Pb2HgO2I2 (C2/m)
functional: HSE
theoretical electronic band gap: 2.64 eV

ErTaOs₂ intermetallic (P4/mmm)
functional: GGA-PBEsol
remark: 4f levels left out
theoretical electronic band gap: 0.00 eV

ordered Cs₀.₈Rb₀.₂F (I4/m)
functional: HSE
theoretical electronic band gap: 7.27 eV

AcAl₁₁SiO₁₇N₂ (P6₃mc)
functional: r²SCAN
theoretical electronic band gap: 5.13 eV

vacancy-ordered double perovskite Cs2HfBr6 (Fm-3m)
functional: HSE
theoretical electronic band gap: 4.38 eV

MgSb₂F₁₂ (magnesium hexafluoroantimonate) (R3̄)
functional: HSE
theoretical electronic band gap: 7.05 eV

SrMg2Bi2 (P-3m1)
functional: HSE
theoretical electronic band gap: 1.06 eV

Zr2Os3Ir (P63/mmc)
functional: r²SCAN
theoretical electronic band gap: 0.00 eV